First-principles data

1. bilayer of α-In2Se3-type In2S3 (fourfold side down) on α-In2Se3-type In2S3 (fourfold side up) midway between AcBbA BcCaB and AcBbA CaAbC stacking, anion sites in capitals, lowest plane first, at a biaxial strain of +4%: rev-vdW-DF2 (remark: not checked against measurements) ΔE relative to AcBbA BcCaB stacking 27.98 meV per unit cell, vertical distance between the nearest atomic planes of adjacent layers 3.044 Å